Computed values

PBEsol on HSE06 geometries predicts that the point defect Re_C in C in Fd-3m (charge 0, spin 1/2, about D2d symmetry, nucleus: C with 4 C at 1.51 to 1.56 Å, 2.6 Å from the atom with the most spin, mean of 8 alike) has a ¹³C Fermi contact term a of 11.1 MHz, a dipolar ¹³C hyperfine coupling constant T (A∥ = a_iso + 2T) of 1.43 MHz and a Voronoi spin population of the atom of 0.009 electrons.
PBEsol on HSE06 geometries gives a nearest-neighbor As_Si–Si_C pair in 4H-SiC in P6_3mc (4H polytype, charge 0, spin 1/2, on the hexagonal site of C and the quasi-cubic site of Si, about Cs symmetry, nucleus: C with 4 Si at 1.88 to 1.89 Å, 5.25 Å from the atom with the most spin) (remark: this charge is never the stable one) a ¹³C Fermi contact term a of 14.4 MHz, a dipolar ¹³C hyperfine coupling constant T (A∥ = a_iso + 2T) of 0.16 MHz and a Voronoi spin population of the atom of 0.003 electrons.